DFT results

DFT-r2SCAN predicts that near-interface Ge_Si in an a-SiO₂/a-InGaZnO₄ stack (a-SiO₂ side, 0.2 Å from interface 2, site with 4 O nearest neighbors) (remark: one site in one model; shallow levels aren't counted) has a stable charge state q for any E_F in the a-InGaZnO₄ gap of 0.00 e.